monoclinic Na2Cu2ZrS4(001) surface (space group C2/m), 6.5 Å thick / mBEEF (remark: doubtful: it includes the strain energy of another functional's geometry) / surface energy 0.32 J/m2
orthorhombic ordered Mg0.5Zn0.5S(010) surface (space group Pnma), 9.1 Å thick / HISS (remark: doubtful: it includes the strain energy of another functional's geometry) / surface energy 0.70 J/m2
orthorhombic ZrMoSi(001) surface (space group Pnma), 12.3 Å thick / MACE-MPA-0 (machine-learned potential) / surface energy 2.50 J/m2
BaZn2Al (space group R-3m), (11-20) surface, 6.6 Å film / SevenNet-l3i5 (machine-learned potential) / surface energy 0.51 J/m2
rhombohedral Ni3Se2(0001) surface (space group R32), 14.2 Å thick / DFT-LDA (remark: doubtful: it includes the strain energy of another functional's geometry) / surface energy 1.63 J/m2
CaCu2GeS4 (space group I-42m), (100) surface, 8.7 Å film / PET-OMat-S+D3(BJ) (machine-learned potential) / surface energy 0.83 J/m2
tetragonal Mg3PtAu2(110) surface (space group P4/mmm), 6.7 Å thick / HSE (remark: doubtful: it includes the strain energy of another functional's geometry) / surface energy 0.99 J/m2
monoclinic Ca3Pt4Ga2(001) surface (space group C2/m), 16.9 Å thick / r²SCAN / surface energy 1.03 J/m2
orthorhombic FePd3Cu(100) surface (space group Cmcm), 7.8 Å thick / EAM (force field) / surface energy 1.66 J/m2
tetragonal Ni4AgAl5(110) surface (space group P4/mmm), 8.1 Å thick / BEEF-vdW (remark: doubtful: it includes the strain energy of another functional's geometry) / surface energy 1.48 J/m2
tetragonal Y2RhAl4Ge2(100) surface (space group I4/mmm), 6.2 Å thick / WC (remark: doubtful: it includes the strain energy of another functional's geometry) / surface energy 1.49 J/m2
monoclinic MgLa2PtO6(010) surface (space group P21/c), 5.6 Å thick / GGA-PBEsol / surface energy 1.50 J/m2
orthorhombic BaAu2SnS4(010) surface (space group I222), 11.5 Å thick / GGA-PBEsol / surface energy 0.15 J/m2
Al2B3As3Sb2 (space group Imm2), (010) surface, 3.7 Å film / r²SCAN+D3(BJ) (remark: doubtful: the cells may differ in a second way, such as a distortion that only some of them made, so their differences needn't come from the stated change) / surface energy 0.79 J/m2
alpha-Ga2O3(0001) surface (space group R-3c), 6.7 Å thick / GGA-PBEsol / surface energy 1.02 J/m2
tetragonal TaCo4Al5(101) surface (space group P4/mmm), 8.3 Å thick / r²SCAN / surface energy 2.97 J/m2